Calculated properties

formula & symmetry & case & theory & result \\
\hline
ordered In$_{0.75}$Al$_{0.25}$P$_{0.75}$As$_{0.25}$ & Amm2, No. 38 & - & PBE & lattice constant a 3.858 Å; cell length b 10.99 Å; lattice parameter c 7.803 Å; ρ 5.414 g/cm³; nearest-neighbor distance averaged over all atoms 2.653 Å; shortest Al–X distance (X in the first shell) 2.567 Å \\
ordered CoSn$_{0.5}$Si$_{0.5}$ & Imm2, No. 44 & - & PBE & lattice constant a 5.090 Å; cell length b 7.970 Å; lattice parameter c 8.804 Å; ρ 7.383 g/cm³; nearest-neighbor distance averaged over all atoms 2.410 Å; shortest Sn–X distance (X in the first shell) 2.516 Å \\
Rb$_2$CdHfSe$_4$ & P$\bar{6}$m2, No. 187 & - & PBE & lattice constant a 4.727 Å; lattice parameter c 14.89 Å; ρ 4.484 g/cm³; nearest-neighbor distance averaged over all atoms 2.778 Å \\
PtPdSi$_2$ & Pmn2$_1$, No. 31 & -1% (001) biaxial strain & PBE & lattice constant a 3.544 Å; cell length b 5.563 Å; lattice parameter c 6.114 Å; ρ 9.854 g/cm³; nearest-neighbor distance averaged over all atoms 2.439 Å; shortest Si–X distance (X in the first shell) 2.429 Å \\